DFT results

With r2SCAN meta-GGA, we obtain for monoclinic scandium gold silicide (Sc₂AuSi₂) in #12 an elastic modulus c44 of 62.7 GPa, an elastic modulus c55 of 65.6 GPa, an elastic modulus c66 of 66.5 GPa, an elastic modulus c15 of 3.6 GPa, an elastic modulus c25 of 10.7 GPa and an elastic modulus c35 of 7.8 GPa. With r2SCAN meta-GGA, we obtain for cubic Sr₂Rh intermetallic in #225 an elastic modulus c11 of 81.2 GPa, an elastic modulus c12 of 9.7 GPa and an elastic modulus c44 of 4.7 GPa. Calculations on orthorhombic Ca₂Pd₂Au intermetallic in #71 with r2SCAN meta-GGA yield an elastic modulus c44 of 18.4 GPa, an elastic modulus c55 of 17.6 GPa and an elastic modulus c66 of 38.3 GPa. Calculations on CuTiF6 in P-1 with r2SCAN meta-GGA yield an elastic modulus c24 of -10.3 GPa, an elastic modulus c25 of 5.1 GPa, an elastic modulus c26 of -4.1 GPa, an elastic modulus c34 of 14.9 GPa, an elastic modulus c35 of -5.1 GPa and an elastic modulus c36 of -4.4 GPa. With r2SCAN meta-GGA, we obtain for tetragonal VRhPd intermetallic in #107 an elastic modulus c11 of 350 GPa, an elastic modulus c12 of 85.7 GPa, an elastic modulus c13 of 155 GPa, an elastic modulus c33 of 309 GPa, an elastic modulus c44 of 102 GPa and an elastic modulus c66 of 40.7 GPa. Calculations on rhombohedral CuO₆SbSc₂ in #146 with r2SCAN meta-GGA yield an elastic modulus c15 of 1.2 GPa. With r2SCAN meta-GGA, we obtain for cubic Ca₄Rh₇Sn₆ intermetallic in #229 an elastic modulus c11 of 162 GPa, an elastic modulus c12 of 70.7 GPa and an elastic modulus c44 of 59.9 GPa. With r2SCAN meta-GGA, we obtain for BaN2 in C2/c an elastic modulus c46 of 25.2 GPa. Calculations on monoclinic cobalt palladium antimonide (Co₃PdSb₈) in #10 with r2SCAN meta-GGA yield an elastic modulus c46 of -4.3 GPa. Calculations on tetragonal Al₂Cu₂IrNiTi₂ in #115 with r2SCAN meta-GGA yield an elastic modulus c11 of 294 GPa, an elastic modulus c12 of 81.0 GPa, an elastic modulus c13 of 159 GPa, an elastic modulus c33 of 221 GPa, an elastic modulus c44 of 101 GPa and an elastic modulus c66 of 28.8 GPa. With r2SCAN meta-GGA, we obtain for orthorhombic neodymium copper germanide (NdCuGe₂) in #63 an elastic modulus c11 of 132 GPa, an elastic modulus c12 of 61.3 GPa, an elastic modulus c13 of 64.2 GPa, an elastic modulus c22 of 178 GPa, an elastic modulus c23 of 80.6 GPa and an elastic modulus c33 of 133 GPa. Calculations on Pd6InSb in P-6m2 with r2SCAN meta-GGA yield an elastic modulus c11 of 240 GPa, an elastic modulus c12 of 129 GPa, an elastic modulus c13 of 118 GPa, an elastic modulus c33 of 256 GPa and an elastic modulus c44 of 24.0 GPa. With r2SCAN meta-GGA, we obtain for hexagonal magnesium rhodium platinum germanide (Mg₄RhPtGe₂) in #187 an elastic modulus c11 of 218 GPa, an elastic modulus c12 of 107 GPa, an elastic modulus c13 of 34.4 GPa, an elastic modulus c33 of 146 GPa and an elastic modulus c44 of 55.9 GPa. With r2SCAN meta-GGA, we obtain for tetragonal Sc₅Ru₄Au intermetallic in #123 an elastic modulus c11 of 259 GPa, an elastic modulus c12 of 83.8 GPa, an elastic modulus c13 of 90.8 GPa, an elastic modulus c33 of 239 GPa, an elastic modulus c44 of 46.9 GPa and an elastic modulus c66 of 50.1 GPa. Calculations on CuAsF6 in P-31c with r2SCAN meta-GGA yield an elastic modulus c11 of 35.9 GPa, an elastic modulus c12 of 11.1 GPa, an elastic modulus c13 of 16.2 GPa, an elastic modulus c33 of 61.2 GPa, an elastic modulus c44 of 10.2 GPa and an elastic modulus c15 of -3.6 GPa. Calculations on tetragonal Zr₄AgZn intermetallic in #123 with r2SCAN meta-GGA yield an elastic modulus c11 of 158 GPa, an elastic modulus c12 of 64.9 GPa, an elastic modulus c13 of 92.6 GPa, an elastic modulus c33 of 128 GPa, an elastic modulus c44 of 68.4 GPa and an elastic modulus c66 of 39.4 GPa.